DFT results

We ran HSE06 on La₂Al₂Te (No. 166) and found that its cell volume per atom is 28.7 A^3/atom. When ordered Cs₀.₅Rb₀.₅NaS (No. 99) is calculated with PBEsol+D4, the cell volume per atom is 27.8 A^3/atom. When Fe7Al2 (P-3m1) (+2.4% biaxial strain in the (0001) plane) is calculated with EAM (force field), the cell volume per atom is 12.9 A^3/atom. When HfZrMoN₂ (No. 160) is calculated with r2SCAN, the cell volume per atom is 13.0 A^3/atom.